Computed values

r2SCAN gives the (110) surface of Au8Sb (I4/mmm) (12.6 Å film) a density of states within about 0.2 eV of the Fermi level of 0.369 states/eV per atom.

HSE06 gives the NiCo3 (1 0 0) surface (Pmmn) (11.9 Å film) (remark: doubtful: the run may have ended in a false, metastable or unconverged electronic or spin state) a density of states within about 0.2 eV of the Fermi level of 0.243 states/eV per atom, a spin polarisation near the Fermi level of -18.87 % and a largest spin moment on one atom of 2.129 μB.

r2SCAN gives a (100) slab of Co4TiGe6 (about 9 Å thick (on the ordered crystal's own axes), with Ir for the outermost Co) a density of states within about 0.2 eV of the Fermi level of 0.574 states/eV per atom.

r2SCAN predicts that the NiCo2Rh (1 0 0) surface (I4/mmm) (3.6 Å film) (remark: doubtful: two programs disagree under PBEsol) has a density of states within about 0.2 eV of the Fermi level of 0.784 states/eV per atom.

LDA gives VPt2SSe5 (Cm) a density of states within about 0.2 eV of the Fermi level of 0.326 states/eV per atom, a spin polarisation near the Fermi level of 79.02 % and a largest spin moment on one atom of 1.153 μB.

HSE06 gives the (10-10) surface of Pd3AgCu2 (P-3m1) (7.1 Å film) a density of states within about 0.2 eV of the Fermi level of 0.377 states/eV per atom.

SOGGA gives the CuAuY2Si2 (11-20) surface (P-6m2) (6.3 Å film) a density of states within about 0.2 eV of the Fermi level of 0.726 states/eV per atom.

r2SCAN+rVV10 gives the SnNiNb (1 1 0) surface (F-43m) (6.3 Å film) a density of states within about 0.2 eV of the Fermi level of 0.553 states/eV per atom.

LDA predicts that a sheet of AgS2 (Fmmm) (3 layers) has a density of states within about 0.2 eV of the Fermi level of 0.128 states/eV per atom.

HSE12s gives the (001) surface of Ti3W (Cmcm) (4.4 Å film) a density of states within about 0.2 eV of the Fermi level of 1.264 states/eV per atom.

WC gives SnAu3Mg2Sr3 (Amm2) (remark: doubtful) a density of states within about 0.2 eV of the Fermi level of 0.575 states/eV per atom.

TM gives the GaY2Te (11-20) surface (R-3m) (10.1 Å film) a density of states within about 0.2 eV of the Fermi level of 0.581 states/eV per atom.

LDA gives InAg4Au (P3m1) a density of states within about 0.2 eV of the Fermi level of 0.269 states/eV per atom.

r2SCAN gives the Ni3Pt4Ta2 (0 0 1) surface (C2/m) (15.1 Å film) a density of states within about 0.2 eV of the Fermi level of 0.802 states/eV per atom.

PBEsol predicts that the (110) surface of HfFeRhAl (F-43m) (6.5 Å film) has a density of states within about 0.2 eV of the Fermi level of 0.950 states/eV per atom, a spin polarisation near the Fermi level of -36.00 % and a largest spin moment on one atom of 1.639 μB.

SG4 predicts that the Cu4HfY (1 0 1) surface (P4/mmm) (9.3 Å film) has a density of states within about 0.2 eV of the Fermi level of 0.766 states/eV per atom.

r2SCAN predicts that Sc2MgB6 (P6/mmm) has a density of states within about 0.2 eV of the Fermi level of 0.189 states/eV per atom.

HSE06 gives PdBaP (P63/mmc) a density of states within about 0.2 eV of the Fermi level of 0.300 states/eV per atom.

SG4 predicts that SnNi (P6/mmm) has a density of states within about 0.2 eV of the Fermi level of 0.618 states/eV per atom.

HSE06 gives the Zn5PtLa6 (0 1 0) surface (Cmmm) (7.8 Å film) a density of states within about 0.2 eV of the Fermi level of 0.804 states/eV per atom.

PBEsol predicts that AlCo2Mo (Fm-3m) has a density of states within about 0.2 eV of the Fermi level of 1.182 states/eV per atom, a mean Fermi velocity of 2.050 10⁵ m/s, a spin polarisation near the Fermi level of 1.29 %, a shear modulus (Hill average) of 76.75 GPa, a Young's modulus (Hill average) of 206.0 GPa and an elastic constant C11 of 262.5 GPa.

EV93 predicts that a (001) film of La2Ni3Si2 (about 12 Å thick (on the ordered crystal's own axes), with Pt for the outermost Ni) has a density of states within about 0.2 eV of the Fermi level of 0.632 states/eV per atom.

PBEsol predicts that the AlCoNb (1 0 0) surface (Pnma) (6.0 Å film) has a density of states within about 0.2 eV of the Fermi level of 1.069 states/eV per atom.

BEEF-vdW gives the (110) surface of Ti2Ni3Si4 (Cmce) (7.0 Å film) a density of states within about 0.2 eV of the Fermi level of 0.551 states/eV per atom.